First-principles data

Crystal & Space group & System & Functional & Result \\
\hline
CoNi₃GeSi₃ & Pm, #6 & biaxial ε∥ = +2%, (001) plane & PBEsol & unit cell dimension a 5.301 Å; length of lattice vector b 3.324 Å; c 5.577 Å; mass density 6.622 g/cm³; mean nearest-neighbour distance 2.287 Å; shortest Ge nearest-neighbour distance 2.331 Å \\
Nb₃AsP₂ & C2, #5 & biaxial ε∥ = +0.8%, (100) plane & PET-OMAD-S (machine-learned potential) & average volume per atom 16.3 Å^3/atom \\